When NO adsorbed on Al-terminated D023-ZrAl3(110) is calculated with optB88-vdW//rev-vdW-DF2 (remark: the same calculation in rev-vdW-DF2 missed its lab check on binding energies; some starts fell apart, so it may be short-lived), the harmonic free energy of adsorption at 10 Pa (200 °C) is -2.03 eV, the harmonic free energy of adsorption at 10 Pa (300 °C) is -1.77 eV and the harmonic free energy of adsorption at 10 Pa (400 °C) is -1.50 eV. We ran rev-vdW-DF2 on CHCOH on η2-CuAl(001), Al/Cu termination, axes chosen so that b < c < a (remark: this method missed its lab check on binding energies) and found that its harmonic free energy of adsorption at 10 Pa (200 °C) is -1.27 eV, its harmonic free energy of adsorption at 10 Pa (300 °C) is -1.00 eV and its harmonic free energy of adsorption at 10 Pa (400 °C) is -0.73 eV. We ran RPBE//rev-vdW-DF2 on CH3CH2NCH2* on Al-terminated Ni2Al3(10-11) (remark: the same calculation in rev-vdW-DF2 missed its lab check on binding energies) and found that its harmonic free energy of adsorption at 10 Pa (200 °C) is -0.32 eV, its harmonic free energy of adsorption at 10 Pa (300 °C) is -0.04 eV and its harmonic free energy of adsorption at 10 Pa (400 °C) is 0.24 eV. When AlHF2 adsorbed on Al-terminated NiAl(100) is calculated with rev-vdW-DF2 (remark: this method missed its lab check on binding energies), the harmonic free energy of adsorption at 10 Pa (200 °C) is -1.20 eV, the harmonic free energy of adsorption at 10 Pa (300 °C) is -0.94 eV and the harmonic free energy of adsorption at 10 Pa (400 °C) is -0.68 eV. When Al(C2H5)F2(ads) on RuAl(110) with Al/Ru termination is calculated with r2SCAN+rVV10//rev-vdW-DF2 (remark: the same calculation in rev-vdW-DF2 missed its lab check on binding energies; the slab's lower magnetic state isn't used), the harmonic free energy of adsorption at 10 Pa (200 °C) is -0.78 eV, the harmonic free energy of adsorption at 10 Pa (300 °C) is -0.50 eV and the harmonic free energy of adsorption at 10 Pa (400 °C) is -0.21 eV. When N2 adsorbed on Si/Ti-terminated Ti5Si3(0001) is calculated with optB88-vdW//rev-vdW-DF2 (remark: the same calculation in rev-vdW-DF2 missed its lab check on binding energies; the program warned about an electronic state), the harmonic free energy of adsorption at 10 Pa (200 °C) is -1.18 eV, the harmonic free energy of adsorption at 10 Pa (300 °C) is -0.93 eV and the harmonic free energy of adsorption at 10 Pa (400 °C) is -0.69 eV. When BH2OC(CF3)(CHC(CF3)(O)) on Rh(100) is calculated with optB88-vdW//rev-vdW-DF2 (remark: the same calculation in rev-vdW-DF2 missed its lab check on binding energies; a lower, chelated state may have been missed; some starts fell apart, so it may be short-lived), the harmonic free energy of adsorption at 10 Pa (200 °C) is -1.23 eV, the harmonic free energy of adsorption at 10 Pa (300 °C) is -0.93 eV and the harmonic free energy of adsorption at 10 Pa (400 °C) is -0.64 eV. We ran rev-vdW-DF2 on cyclo[C(CH2CH3)CH2CH2CH2CH](ads) on Ir(100) (remark: this method missed its lab check on binding energies) and found that its harmonic free energy of adsorption at 10 Pa (200 °C) is -0.50 eV, its harmonic free energy of adsorption at 10 Pa (300 °C) is -0.21 eV and its harmonic free energy of adsorption at 10 Pa (400 °C) is 0.08 eV. We ran r2SCAN+rVV10//rev-vdW-DF2 on CO/ZrSi2(021) (c < a < b setting, Si-terminated) (remark: the same calculation in rev-vdW-DF2 missed its lab check on binding energies) and found that its harmonic free energy of adsorption at 10 Pa (200 °C) is 0.01 eV, its harmonic free energy of adsorption at 10 Pa (300 °C) is 0.24 eV and its harmonic free energy of adsorption at 10 Pa (400 °C) is 0.46 eV.